{"formula": "quartz (silica)", "sg": "P3221", "case": "H_i-C_Si, charge -1, atom: O with 1 C at 1.41 Å and 1 Si at 1.63 Å, 1.4 Å from the defect", "xc": "HSE06 ΔSCF on r2SCAN geometries", "remark": "such values missed their lab check", "O 1s core-level shift (CLS) referenced to the ideal bulk crystal [eV]": -0.78}
{"formula": "glassy InGaZnO4", "case": "O atom (neighbours Zn at 2.03 Å (which has 5 O), In at 2.04 Å (4 O), Zn at 2.04 Å (4 O), Zn at 2.15 Å (4 O); 2.38 Å from the defect) at an O vacancy holding one H (charge +1; as H on metal; the missing O was bonded to 1 In, 1 Ga and 1 Zn; nearest metals Ga at 1.8 Å, Zn at 2.1 Å, In at 2.4 Å, Zn at 3.0 Å and Ga at 3.5 Å)", "xc": "r2SCAN ΔSCF", "remark": "not checked against measurements; a learned potential made the glass; includes a lasting rearrangement of the glass; without the cell's charged background, about 0.2 eV higher per unit of positive charge", "O 1s core-level shift (CLS) from the mean O binding energy in the pristine film [eV]": 0.15}